First-principles data

PBEsol predicts that BaB5O4 [Pmn2_1] has a density ρ of 4.38 g/cm³ and an E_hull (compound itself excluded from the hull) of 44 meV per atom.
r²SCAN gives BiSbS [C2/m] a density ρ of 6.86 g/cm³, an E_hull (compound itself excluded from the hull) of 24 meV per atom, a cohesive energy (E_coh) of 2.81 eV atom⁻¹ and a DOS at the Fermi level of 0.11 per eV per atom.
r2SCAN+rVV10 gives Sc4MnCo6Si [P-3m1] a density ρ of 6.38 g/cm³ and a cohesive energy (E_coh) of 4.90 eV atom⁻¹.
r2SCAN+U+rVV10 predicts that Cu3Mo2O9 [P-1] has a density ρ of 4.86 g/cm³ and an E_hull (compound itself excluded from the hull) of 29 meV per atom.
r2SCAN+U predicts that NiMoO3 [P1] has a density ρ of 6.00 g/cm³ and an E_hull (compound itself excluded from the hull) of 139 meV per atom.
PBEsol predicts that Sr2FeGaAsO3 [P4/nmm] has a density ρ of 5.99 g/cm³, an E_hull (compound itself excluded from the hull) of 4 meV per atom and a DOS at the Fermi level of 0.07 per eV per atom.
r²SCAN gives AgO [C2/m] a density ρ of 7.72 g/cm³, a cohesive energy (E_coh) of 2.99 eV atom⁻¹ and a DOS at the Fermi level of 0.203 per eV per atom. Measurements on AgO (P21/c) find a density of 7.44 g/cm³ (293 K).
r2SCAN+U predicts that InTiO3 [Cmc2_1] has a density ρ of 4.84 g/cm³ and an E_hull (compound itself excluded from the hull) of 118 meV per atom.
r2SCAN+rVV10 predicts that CuAu5Se3 [P1] has a density ρ of 11.38 g/cm³, an E_hull (compound itself excluded from the hull) of 27 meV per atom, a cohesive energy (E_coh) of 3.53 eV atom⁻¹ and a DOS at the Fermi level of 0.30 per eV per atom.
r²SCAN predicts that Zr2Ti6CrMn6Fe9 [R-3m] has a density ρ of 6.69 g/cm³, an E_hull (compound itself excluded from the hull) of 24 meV per atom, a cohesive energy (E_coh) of 4.51 eV atom⁻¹ and a DOS at the Fermi level of 0.58 per eV per atom.
r²SCAN predicts that ZrNb2O7 [C2/c] has a density ρ of 5.21 g/cm³, an E_hull (compound itself excluded from the hull) of 18 meV per atom and a cohesive energy (E_coh) of 6.97 eV atom⁻¹.
r²SCAN gives Ta2RhZn [P4/mmm] a density ρ of 13.88 g/cm³, an E_hull (compound itself excluded from the hull) of 64 meV per atom, a cohesive energy (E_coh) of 6.03 eV atom⁻¹ and a DOS at the Fermi level of 0.56 per eV per atom.
r²SCAN predicts that MoCu3 [P4/mmm] has a density ρ of 9.50 g/cm³, an E_hull (compound itself excluded from the hull) of 134 meV per atom, a cohesive energy (E_coh) of 4.19 eV atom⁻¹ and a DOS at the Fermi level of 0.47 per eV per atom.
r2SCAN+rVV10 gives PdOsS3 [P-1] a density ρ of 8.11 g/cm³, an E_hull (compound itself excluded from the hull) of 93 meV per atom, a cohesive energy (E_coh) of 4.87 eV atom⁻¹ and a DOS at the Fermi level of 0.19 per eV per atom.
r2SCAN+rVV10 gives ScMg3TiSb4 [P2_1/m] a density ρ of 4.94 g/cm³, an E_hull (compound itself excluded from the hull) of 62 meV per atom, a cohesive energy (E_coh) of 3.45 eV atom⁻¹ and a DOS at the Fermi level of 0.16 per eV per atom.
r²SCAN gives Ca3LaGaSb4 [P2_1/m] a density ρ of 4.86 g/cm³, an E_hull (compound itself excluded from the hull) of 34 meV per atom and a cohesive energy (E_coh) of 3.66 eV atom⁻¹.
HSE06+D3 gives ordered CuTe0.2S0.8 [P-3m1] a density ρ of 5.48 g/cm³.
r²SCAN gives Mg2Be2ON2 [R-3m] a density ρ of 3.26 g/cm³, an E_hull (compound itself excluded from the hull) of 3 meV per atom and a cohesive energy (E_coh) of 5.06 eV atom⁻¹.
r²SCAN predicts that P3N5 [P2_1/c] has a density ρ of 2.94 g/cm³, an E_hull (compound itself excluded from the hull) of 50 meV per atom and a cohesive energy (E_coh) of 4.63 eV atom⁻¹. Measurements on P3N5 (phase not stated) find a density of 2.77 g/cm³ (crystal or theoretical maximum density).
r2SCAN+rVV10 predicts that GaSi2Sb [Pm] has a density ρ of 4.25 g/cm³, an E_hull (compound itself excluded from the hull) of 45 meV per atom, a cohesive energy (E_coh) of 3.92 eV atom⁻¹ and a DOS at the Fermi level of 0.01 per eV per atom.
r2SCAN+rVV10 gives Cu2Pd3Te4 [Fd-3m] a density ρ of 8.51 g/cm³, an E_hull (compound itself excluded from the hull) of 113 meV per atom, a cohesive energy (E_coh) of 3.68 eV atom⁻¹ and a DOS at the Fermi level of 0.65 per eV per atom.
r2SCAN+U+rVV10 predicts that FeTcF7 [C222_1] has a density ρ of 4.36 g/cm³.
r2SCAN+rVV10 gives La2SnO5 [P21/c] a density ρ of 7.22 g/cm³, an E_hull (compound itself excluded from the hull) of 18 meV per atom and a cohesive energy (E_coh) of 6.40 eV atom⁻¹.
r²SCAN predicts that NdCuMnTe3 [Cmcm] has a density ρ of 6.85 g/cm³ and an E_hull (compound itself excluded from the hull) of 62 meV per atom.